First-principles data

When neutral Ca on the Mg site (Ca_{Mg}) in Ca4Mg3 in R-3, rhombohedral (Ca-rich environment, 28 atoms per supercell) is calculated with DFT-LDA (remark: doubtful: it includes the strain energy of another functional's geometry), the ΔE_f is 0.1 eV.